Computed values

With r2SCAN meta-GGA, we obtain for a (011)-oriented surface of Bi15O24Y (Pm, no. 6) (terminated by 2 O, with O and 2 O beneath, from the bulk band edges) an ionization energy of 5.70 eV.

Calculations on a neutral boron monovacancy in B4Fe (Pnnm, no. 58) (site 4g at 0.25 0.69 0, B-rich) with r2SCAN meta-GGA yield a formation energy of -0.46 eV.

With HSE06 hybrid DFT, we obtain for a nitrogen self-interstitial next to a nitrogen self-interstitial in w-AlN (remark: the host may rearrange around N_i–N_i(-4); N_i–N_i(-4) may not be converged) a transition level above valence band (-2/-4) of 5.20 eV and a transition level below conduction band (-2/-4) of 0.39 eV.

With r2SCAN meta-GGA, we obtain for a dilute Co impurity in θ-NTa (remark: it replaces Ta) a heat of solution at saturation of 2.01 eV, a change of volume of -2.7 Å³ per solute atom and a solute moment of 1.6 μB.